DFT results

At the HSE06 level, neutral In_{Ga} (site 1 of 2) in InGa2P3 in R3, no. 146 (24-atom cell) shows a mean outward shift of the defect site's first shell of neighbours of 0.133 Å and a largest shift of a host atom of 0.143 Å.

According to r2SCAN, neutral Va_{Mg} (next to 12 Mg) in Mg14ZrNi in P-6m2, no. 187 (32-atom cell) has a mean outward shift of the defect site's first shell of neighbours of -0.037 Å and a largest shift of a host atom of 0.153 Å.

At the r2SCAN level, neutral Va_{Ga} (site 3 of 3) in GaAlAs2 in Pm, no. 6 (48-atom cell) shows a mean outward shift of the defect site's first shell of neighbours of -0.133 Å and a largest shift of a host atom of 0.164 Å.

At the r2SCAN level, neutral Va_{Mg} (site 3 of 3) in Mg5Ni3O8 in R-3m, no. 166 (32-atom cell) shows a mean outward shift of the defect site's first shell of neighbours of 0.178 Å and a largest shift of a host atom of 0.238 Å.

According to r2SCAN, a neutral Sn vacancy (site 1 of 2) in Ag12InSn3 in P4/mmm (32-atom cell) has a mean outward shift of the defect site's first shell of neighbours of -0.048 Å and a largest shift of a host atom of 0.098 Å.

According to r2SCAN, neutral Va_{Al} (site 2 of 3) in NbRuCoAl in P4mm, no. 99 (48-atom cell) (remark: not the ground state) has a mean outward shift of the defect site's first shell of neighbours of -0.024 Å and a largest shift of a host atom of 0.103 Å.

According to r2SCAN, neutral Va_{V} in Ta3VN4 in P-6m2, no. 187 (32-atom cell) has a mean outward shift of the defect site's first shell of neighbours of 0.105 Å and a largest shift of a host atom of 0.140 Å.

At the r2SCAN level, neutral W_{Al} (next to 6 Al and 6 Ti) in Ti4WAl2C3 in R3m, no. 160 (40-atom cell) shows a mean outward shift of the defect site's first shell of neighbours of -0.010 Å and a largest shift of a host atom of 0.042 Å.

At the r2SCAN level, neutral Va_{N} (site 2 of 2) in Ti3CN2 in P4/nmm, no. 129 (48-atom cell) shows a mean outward shift of the defect site's first shell of neighbours of 0.078 Å and a largest shift of a host atom of 0.086 Å.

At the r²SCAN+rVV10 level, neutral Va_{S} (site 1 of 2) in Ge8S3Se5 in P1, no. 1 (32-atom cell) shows a mean outward shift of the defect site's first shell of neighbours of -0.342 Å and a largest shift of a host atom of 0.454 Å.

At the r2SCAN level, neutral Y_{Na} (site 1 of 2) in Na2YScSe4 in P2/m, no. 10 (32-atom cell) shows a mean outward shift of the defect site's first shell of neighbours of -0.114 Å and a largest shift of a host atom of 0.138 Å.

At the r²SCAN+D3(BJ) level, neutral Va_{Se} (site 2 of 5) in Nb2Se9 in C2/c, no. 15 (44-atom cell) shows a mean outward shift of the defect site's first shell of neighbours of -0.102 Å and a largest shift of a host atom of 0.611 Å.

According to r2SCAN, neutral Mn_{Zn} in ZnMnSiO5 in P-1, no. 2 (32-atom cell) (remark: not the ground state) has a mean outward shift of the defect site's first shell of neighbours of 0.034 Å and a largest shift of a host atom of 0.147 Å.

According to r²SCAN+rVV10, neutral Pt_{Sn} in Sn2PtSe6 in P-31m, no. 162 (27-atom cell) has a mean outward shift of the defect site's first shell of neighbours of -0.181 Å and a largest shift of a host atom of 0.182 Å.

According to r2SCAN, a neutral Cu-on-Zr antisite in ZrAuCu4 in F-43m (24-atom cell) has a mean outward shift of the defect site's first shell of neighbours of -0.024 Å and a largest shift of a host atom of 0.046 Å.

At the r2SCAN level, a neutral Nb vacancy (next to 6 Mo and 2 Nb) in Nb3WMo2 in Cmmm (24-atom cell) shows a mean outward shift of the defect site's first shell of neighbours of -0.039 Å and a largest shift of a host atom of 0.083 Å.

According to r2SCAN, a neutral La vacancy in LaCu2Al3 in P6/mmm (72-atom cell) has a mean outward shift of the defect site's first shell of neighbours of -0.058 Å and a largest shift of a host atom of 0.182 Å.

According to PBEsol, neutral Va_{Mn} in YbMnSb2 in P4/nmm, no. 129 (32-atom cell) has a mean outward shift of the defect site's first shell of neighbours of -0.035 Å and a largest shift of a host atom of 0.224 Å.

At the r2SCAN level, neutral Ta_{Mo} in TiTaMo2Co12 in P-6m2, no. 187 (48-atom cell) shows a mean outward shift of the defect site's first shell of neighbours of 0.027 Å and a largest shift of a host atom of 0.030 Å.

According to r²SCAN+D3(BJ), a neutral vanadium antisite on the tungsten site (site 2 of 2) in W2V2S7Se in P3m1, no. 156 (36-atom cell) has a mean outward shift of the defect site's first shell of neighbours of -0.053 Å and a largest shift of a host atom of 0.058 Å.

According to r2SCAN, neutral Va_{O} (4-fold site) in Bi2InFeO6 in R3, no. 146 (30-atom cell) has a mean outward shift of the defect site's first shell of neighbours of -0.055 Å and a largest shift of a host atom of 0.489 Å.

At the r2SCAN level, neutral Mg_{Sn} in Mg2YSnN in P4/mmm, no. 123 (30-atom cell) shows a mean outward shift of the defect site's first shell of neighbours of 0.004 Å and a largest shift of a host atom of 0.052 Å.

At the r2SCAN level, neutral Ca_{Pt} (site 1 of 2) in CaPt2 in P6_3/mmc, no. 194 (36-atom cell) shows a mean outward shift of the defect site's first shell of neighbours of 0.049 Å and a largest shift of a host atom of 0.132 Å.

According to PBEsol, neutral Va_{O} (next to 2 Nb) in NaBa3Nb2O9 in P-3m1, no. 164 (30-atom cell) has a mean outward shift of the defect site's first shell of neighbours of 0.121 Å and a largest shift of a host atom of 0.462 Å.

According to r²SCAN+D3(BJ), a neutral Se vacancy (next to 1 Hf and 2 Sn) in HfSn3S5Se3 in Pm (36-atom cell) has a mean outward shift of the defect site's first shell of neighbours of 0.149 Å and a largest shift of a host atom of 0.327 Å.

According to r2SCAN, neutral Ga_{Zr} in LiZrPtGa in F-43m, no. 216 (32-atom cell) has a mean outward shift of the defect site's first shell of neighbours of -0.148 Å and a largest shift of a host atom of 0.256 Å.

At the r²SCAN+D3(BJ) level, a neutral I vacancy (site 1 of 4) in I in C2 (24-atom cell) shows a mean outward shift of the defect site's first shell of neighbours of -0.191 Å and a largest shift of a host atom of 0.294 Å.

According to r2SCAN, neutral Va_{Zn} (8-fold site) in Sr3Zn8Ga3 in P-1, no. 2 (28-atom cell) has a mean outward shift of the defect site's first shell of neighbours of 0.062 Å and a largest shift of a host atom of 0.250 Å.

At the r2SCAN level, neutral Va_{Al} (site 3 of 3) in MgLa2Zn3Al4 in P-4m2, no. 115 (30-atom cell) shows a mean outward shift of the defect site's first shell of neighbours of -0.162 Å and a largest shift of a host atom of 0.549 Å.

According to r2SCAN, neutral Va_{Sb} in Cu3SbSe4 in Pmn2_1, no. 31 (32-atom cell) has a mean outward shift of the defect site's first shell of neighbours of -0.092 Å and a largest shift of a host atom of 0.133 Å.

According to r2SCAN, a neutral Rh vacancy in VRhSb in F-43m (24-atom cell) has a mean outward shift of the defect site's first shell of neighbours of -0.136 Å and a largest shift of a host atom of 0.311 Å.

According to r2SCAN, neutral Va_{Ni} (12-fold site) in LaNi6Si4 in P-6m2, no. 187 (33-atom cell) has a mean outward shift of the defect site's first shell of neighbours of -0.011 Å and a largest shift of a host atom of 0.105 Å.